We ran r2SCAN meta-GGA on lithium metaniobate (LiNbO3) (No. 161) (LiNbO3 prototype, uniaxial deformation normal to the (11-20) plane, zero transverse strain) and found that its separation of the lithium–oxygen neighbours most extended by the load at 9% applied tensile strain is 2.636 Å and its separation of the lithium–oxygen neighbours most extended by the load at 12% applied tensile strain is 2.977 Å.